{"compound": "initially bare Nb(110), after adsorbing 4.3 H per nm²", "system": "0.92 nm² cell", "method": "rev-vdW-DF2//r2SCAN+rVV10", "remark": "r2SCAN+rVV10 missed its lab check on level shifts", "work function [eV]": 4.64, "change in work function from the unmodified surface [eV]": -0.08}